According to optB88-vdW//r2SCAN+rVV10, MoCl5 adsorbed on a full inhibitor layer of acetone (bound by acetone → C3H5O* + ½ H2; 4.7 per nm²), less one molecule per cell, on clean (110) surface of tungsten (1.48 nm² cell) (remark: not checked against measurements; the inhibitors move aside, over an unknown barrier) has a ΔE$_{ads}$ for the molecularly adsorbed state (negative = stable) of -2.75 eV. At the r2SCAN+rVV10 level, bis(ethylcyclopentadienyl)ruthenium adsorbed on a full inhibitor layer of butanethiol (bound by BuSH + OH* → C4H9S* + H2O; 3.8 per nm²), less one molecule per cell, on disordered RuO2 layer on Ru(0001), with 3.8 OH per nm² (a model of ruthenium's native oxide) (1.57 nm² cell) (remark: not checked against measurements; its electronic state is in doubt; one patch of a glass that a learned potential made; the reference layer relaxed to a lower form) shows a ΔE$_{ads}$ for the molecularly adsorbed state (negative = stable) of -0.91 eV. At the HSE06-D3(BJ)//r2SCAN+rVV10 level, HfCl4 adsorbed on a full inhibitor layer of phenylphosphonic acid (bound by PhPO3H2 + OH* → PC6H5O3* + H* + H2O; 3.3 per nm²), less one molecule per cell, on OH-terminated amorphous HfO$_{2}$ (6.7 OH nm⁻²) (1.19 nm² cell) (remark: not checked against measurements; includes a rearrangement of the surface; one patch of a glass that a learned potential made) shows a ΔE$_{ads}$ for the molecularly adsorbed state (negative = stable) of -1.65 eV. According to rev-vdW-DF2//r2SCAN+rVV10, tetrakis(dimethylamido)hafnium adsorbed on a full inhibitor layer of aniline (bound by aniline → C6H6N* + ½ H2; 3.7 per nm²), less one molecule per cell, on clean (110) surface of copper (1.08 nm² cell) (remark: not checked against measurements) has a ΔE$_{ads}$ for the molecularly adsorbed state (negative = stable) of -1.12 eV. At the r2SCAN+rVV10 level, tricarbonyl(trimethylenemethane)ruthenium adsorbed on (0001) surface of β-Si$_{3}$N$_{4}$ bearing 6.0 Si-H bonds and 6.0 NH groups per square nanometer (1.50 nm² cell) (remark: not checked against measurements) shows a ΔE$_{ads}$ for the molecularly adsorbed state (negative = stable) of -0.53 eV. According to r2SCAN+rVV10, trimethylgallium adsorbed on a full inhibitor layer of aniline (bound by aniline → C6H6N* + ½ H2; 4.5 per nm²), less one molecule per cell, on bare TiN(100) slab (1.78 nm² cell) (remark: not checked against measurements) has a ΔE$_{ads}$ for the molecularly adsorbed state (negative = stable) of -0.82 eV. According to r2SCAN+rVV10, MoF6 adsorbed on a full inhibitor layer of 3-hexyne (bound by hexyne → C6H9* + ½ H2; 3.3 per nm²) on clean (110) surface of molybdenum (1.54 nm² cell) (remark: not checked against measurements; it binds more strongly between the inhibitors; the adsorbed precursor is ionized, so this holds only at about one per cell) has a ΔE$_{ads}$ for the molecularly adsorbed state (negative = stable) of -1.50 eV. According to HSE06-D3(BJ)//r2SCAN+rVV10, MoO2Cl2 adsorbed on a full inhibitor layer of pyridine (bound by pyridine → C5H4N* + H*; 2.0 per nm²), less one molecule per cell, on amorphous MoO$_{3}$, OH coverage 4.1 nm⁻² (native MoOx model) (1.46 nm² cell) (remark: not checked against measurements; a better pose may have been missed; its electronic state is in doubt; one patch of a glass that a learned potential made) has a ΔE$_{ads}$ for the molecularly adsorbed state (negative = stable) of -1.13 eV.